Calculated properties

With r2SCAN+rVV10//rev-vdW-DF2, we obtain for the reaction HCOOH* → HCO* + OH* on Mo(321) precovered with 2.7 CH2CHCH2 per nm² (1.11 nm² cell) (remark: the same calculation in rev-vdW-DF2 missed its lab check on clean surfaces' barriers) an activation energy from the adsorbed reactant of 0.29 eV, a reverse barrier referenced to the products adsorbed separately of 1.88 eV and a TS energy shift, covered minus clean surface, gas-referenced of 0.21 eV.